orthorhombic Ge3SiO8 (Pmm2) by GGA-PBE → configurational energy (Immm ordering taken as zero) 3.574 meV per atom
orthorhombic Sn3SiO8 (Cmmm) by rigid-ion Morse (force field) → configurational energy (Immm ordering taken as zero) -15.40 meV per atom